First-principles data

When PbCdSeTe [R3m] (at 6 GPa) is calculated with LDA, the cell volume per atom is 24.6 Å³/atom.

We ran PET-OMat-S (machine-learned potential) on InSc₄N₅ [Immm, #71] and found that its cell volume per atom is 11.8 Å³/atom.

In experiments on SiC (β, sphalerite, F-43m) at ambient pressure, the band gap is 2.3 eV (298 K). We ran PBE0@PBE on zinc blende SiC (under an applied pressure of 2.5 GPa) and found that its theoretical band-gap energy is 2.89 eV.

When NbTaO₅ [Cm, #8] ((001)-plane biaxial strain: -2.25%) is calculated with PBE, the electron band mass is 0.83 m_0.